Calculations on the Cr + Au system (two neutral atoms in free space) (state: lowest found, energy reference: free atoms) with scalar-relativistic ωB97M-V (remark: not checked against measurements) yield an interaction energy (0.7 Å apart) of 737.2 eV, an interaction energy (0.8 Å apart) of 425.7 eV, an interaction energy (0.9 Å apart) of 255.6 eV, an interaction energy (1 Å apart) of 157.8 eV, an interaction energy (1.1 Å apart) of 99.36 eV and an interaction energy (1.2 Å apart) of 63.82 eV.
With transition-state theory on rev-vdW-DF2//r²SCAN+rVV10, we obtain for HfCl4 adsorbed on a full inhibitor layer of acetylacetone (enol) (bound by Hacac → C5H7O2* + H*; 2.6 per nm²), less one molecule per cell, on pristine C54-TiSi2(001) (1.57 nm² periodic slab model) (remark: not checked against measurements; the slab has a lower form; with estimated vibrations) a Arrhenius activation energy of molecular desorption (250 °C) of 2.68 eV, a log10 of the rate constant of molecular desorption in s⁻¹ (150 °C) of -14.4, a log10 of the rate constant of molecular desorption in s⁻¹ (250 °C) of -8.2 and a log10 of the rate constant of molecular desorption in s⁻¹ (350 °C) of -4.1.
Calculations on a Ga atom (neighbours O at 1.85, 1.92, 1.93 and 2.03 Å; H at 1.67 Å; nearest metal Zn at 2.84 Å; 1.67 Å from the defect) at interstitial H (charge -1; as H on metal; nearest metals Ga at 1.7 Å, Zn at 1.7 Å, Ga at 2.5 Å, Zn at 2.7 Å and Ga at 3.0 Å) in amorphous multicomponent oxide with In, Ga and Zn cations in a mole ratio of 1:2:1 with HSE06 on r²SCAN geometries (remark: such values missed their lab check; a learned potential made the glass; usually not the lowest form at this charge; includes a lasting rearrangement of the glass) yield a quadrupole coupling C_Q of ⁷¹Ga of -9.4 MHz and a field-gradient asymmetry η of 0.13.
With r²SCAN+rVV10, we obtain for the reaction [C4H8O]H* + Ru(EtCp)2 → [C4H8O]Ru(EtCp)* + EtCpH (Ru(EtCp)2 = bis(ethylcyclopentadienyl)ruthenium) at a full inhibitor layer of butanal (bound by butanal + H* → C4H9O*; 3.0 per nm²), less one molecule per cell, on hydroxylated m-ZrO2(-111) surface (4.5 bridging OH/nm²) (1.33 nm² periodic slab model) (remark: not checked against measurements) a reaction energy (from the separated reactants to the adsorbed products) of 1.15 eV.